Calculated properties

We ran r2SCAN meta-GGA on orthorhombic ZrPbO₄ (Cmmm) and found that its average electron effective mass is 0.28 m_0.
When monoclinic La₃Tl₃S₃TeSe₂ (Cm) is calculated with rev-vdW-DF2, the ΔHf is -1.5 eV/atom.
We ran r2SCAN meta-GGA on rhombohedral Bi₂ScAlO₆ (R3) (+1.5% isotropic strain within the (0001) plane) and found that its εzz (z normal to the (0001) plane) is -0.495 %.
When trigonal Al₂BP₂As (P3m1) is calculated with DFT-LDA, the computed Eg (direct) is 1.287 eV.
When ZnS (phase not stated) is measured, the thermal conductivity is 27 W/(m K) (grade ZnS(m)) and the thermal conductivity is 27 W/(m K) (polycrystal, CVD, multispectral grade). When ZnS (wurtzite, P63mc) is measured, the thermal conductivity is 27 W/(m K) (in the basal plane). We ran PET-OMAD-S (machine-learned potential) on 8H-ZnS (P6₃mc) and found that its isotropic average of the lattice thermal conductivity tensor at 300 K is 30.36 W/m-K, its 300 K lattice thermal conductivity (LTC) transverse to the c axis is 32.26 W/m-K, its lattice thermal conductivity in the c direction at 300 K is 26.56 W/m-K and its κl,avg (300 K, no isotope scattering) is 33.96 W/m-K.
We ran LAK on monoclinic LiCd₂InTe₃Se (Cm) (remark: doubtful: it includes the strain energy of another functional's geometry) and found that its mixing energy relative to LiCd₂InTe₄ and LiCd₂InSe₄ in the I4̄2m structure is 7.746 meV atom⁻¹.
When orthorhombic ordered Sn₀.₂₅Si₀.₇₅ (Imm2) is calculated with HSE06 hybrid DFT, the computed Eg (direct) is 0.780 eV.
We ran DD-r2SCANH on Pb5SnS6 (P-3m1) and found that its computed Eg (direct) is 0.681 eV.
When triclinic KCaI₂Br (P1) (under biaxial strain of +3% in the (001) plane, other dimensions fixed) is calculated with TASK, the computed Eg (direct) is 6.287 eV.
We ran MS-B86bl on tetragonal Cd₂SiO₄ (I4̄2d) (remark: doubtful: it includes the strain energy of another functional's geometry) and found that its ΔHf is -1.7 eV/atom.
We ran DFT (PBEsol) on YZrSnC (P-3m1) and found that its lowest q = 0 optical phonon frequency ν_opt (minus sign if imaginary) is 57.06 cm-1 and its ρph(300 K) along c is 293.7 uOhm cm.
When TiMo3Si2C6 (P3m1) (+1.5% uniaxial strain along [0001]) is calculated with r2SCAN meta-GGA, the lattice parameter a is 3.145 Å, the unit-cell edge length c is 16.90 Å, the volumetric mass density is 5.321 g/cc, the avg. NN distance rNN is 1.961 Å, the distance from titanium to the closest atom in its first coordination shell is 1.982 Å and the maximum first-shell bond length around titanium is 2.160 Å.
When tetragonal Ti₂As (P4/nmm) (in the Sc₂As lattice) is calculated with r2SCAN+rVV10, the computed bandgap is 0.0 eV.
When tetragonal Cs₂KMoBrF₅ (I4mm) (+1.5% isotropic strain within the (001) plane) is calculated with HSE06 hybrid DFT (remark: without LO-TO splitting), the maximum zone-center phonon frequency (no LO-TO splitting) is 477 cm-1.
We ran DFT (PBEsol) on trigonal WIr₂Si₂ (P3̄m1) and found that its bulk modulus K is 242 GPa.
When TiTa4 (R-3m) is calculated with PET-OMAD-S (machine-learned potential), the ΔHf is 0.0 eV/atom.